DFT results

When CsCl-type LiPd in Pm-3m (under biaxial strain of +3% in the (111) plane, other dimensions fixed) is calculated with HSE06, the lowest optical phonon at the zone centre (negative if imaginary) is 319.0 cm⁻¹.
We ran HSE06+D3(BJ) on In2Bi2Se5 in P-3m1 (-3% biaxial strain in the (0001) plane) and found that its energy relative to the unstrained cell is 13.60 meV/atom and its mean in-plane stress, positive in tension is -3.232 GPa.
We ran r²SCAN on Na2ThAs2 in P-3m1 and found that its volume is 26.4 Å³ per atom.
Experimentally, PbZrO3 (orthorhombic (I), Pbam) has a bulk modulus of 154 GPa (Birch-Murnaghan fit with K' fixed at 4, high-pressure X-ray diffraction). We ran GGA-PBEsol on PbZrO3 in Imma and found that its bulk modulus is 163 GPa.
We ran GGA-PBEsol on Ba4Ca4Ga3Sn in P1 and found that its density of states within about 0.4 eV of the Fermi level is 0.741 states/eV per atom, its shear modulus (Hill average) is 12.62 GPa, its Young's modulus (Hill average) is 31.68 GPa, its highest zone-centre vibration of the computed cell is 177.0 cm⁻¹, its energy of mixing from BaCaGa and BaCaSn in the C2/m structure is -2.685 meV/atom and its Poisson's ratio (Hill average) is 0.255.
We ran GGA-PBEsol on MgLu2SiO6 in R-3 and found that its energy of formation is -3.18 eV per atom.
When Mg5Se2Te3 in R3m is calculated with GGA-PBEsol (remark: without LO-TO splitting), the top optical phonon is 309 cm⁻¹.
We ran SevenNet-l3i5 (machine-learned potential) on TaIrRhZn in I-4m2 (remark: without LO-TO splitting) and found that its top optical phonon is 167 cm⁻¹.
When Ta3NbAl4 in Pm is calculated with HSE06, the volume is 16.6 Å³ per atom.
When BaSrCa2Sb2O in I4mm (-3.6% biaxial strain in the (001) plane) is calculated with PBEsol0, the calculated smallest direct gap is 1.647 eV, the energy relative to the unstrained cell is 27.87 meV/atom and the mean in-plane stress, positive in tension is -4.591 GPa.
We ran PET-OMAD-S (machine-learned potential) on Nb2V3Al in R-3m and found that its energy of formation is -0.11 eV per atom.
When Ca6Ni3PdRh2 in Immm is calculated with r2SCAN+rVV10, the energy of formation is -0.12 eV per atom.
We ran r²SCAN on HfTa3In8 in I4/mmm and found that its volume is 21.8 Å³ per atom.
We ran DD-r2SCANH on ZnHfO3 in R3c and found that its calculated smallest direct gap is 6.350 eV.
When VTeCl in C2/m is calculated with LDA (remark: doubtful: it includes the strain energy of another functional's geometry), the energy of formation is -0.80 eV per atom.
We ran GGA-PBEsol on Sc4BS3 in Cmmm and found that its energy of formation is -1.67 eV per atom.
When SnGe in P3m1 (biaxially strained by +1.5% in the (11-20) plane) is calculated with MACE-MPA-0+D3(BJ) (machine-learned potential), the volume is 28.4 Å³ per atom.
We ran PBEsol on HSE06 bands with spin–orbit coupling on Al3PAs2 in I-4m2 (biaxially strained by -1% in the (001) plane) and found that its electron mobility at 300 K (mean over directions) is 574.8 cm²/(V s), its electron mobility at 300 K (in the strained plane, on average) is 508.3 cm²/(V s), its electron mobility at 300 K (normal to the strained plane) is 707.9 cm²/(V s), its hole mobility at 300 K (mean over directions) is 265.9 cm²/(V s), its hole mobility at 300 K (in the strained plane, on average) is 296.7 cm²/(V s) and its hole mobility at 300 K (normal to the strained plane) is 204.3 cm²/(V s).
Experiment gives CuScSe2 (trigonal, P-3) a density of 5.39 g/cm³ (X-ray). When CuScSe2 in P3m1 is calculated with r²SCAN, the density is 4.478 g/cm³, the mean distance to the nearest neighbour is 2.506 Å, the lattice constant a is 4.193 Å, the lattice constant c is 6.490 Å and the mean distance from the Sc site to its 4 nearest neighbours is 2.545 Å.
When FeSi2 in Fm-3m (-1% biaxial strain in the (111) plane) is calculated with LDA, the density of states within about 0.2 eV of the Fermi level is 0.823 states/eV per atom, the mean Fermi velocity is 4.207 10⁵ m/s, the energy relative to the unstrained cell is 1.494 meV/atom and the mean in-plane stress, positive in tension is -1.808 GPa.
We ran GGA-PBEsol on PdIn2 in I4/mcm (biaxially strained by +1.6% in the (100) plane) (remark: without LO-TO splitting) and found that its top optical phonon is 196 cm⁻¹.
When KRbCdSnCl6 in R3 is calculated with r²SCAN, the lowest optical phonon at the zone centre (negative if imaginary) is 18.73 cm⁻¹, the mean electronic relative permittivity is 3.400, the long-wavelength refractive index (mean over directions) is 1.844 and the birefringence (extraordinary less ordinary index) is -0.041.
When PtRh2Al4 in Cmmm is calculated with mBEEF, the calculated band gap is 0.00 eV.
When MgAu6In in P-6m2 is calculated with LDA (remark: doubtful), the density of states within about 0.2 eV of the Fermi level is 0.279 states/eV per atom.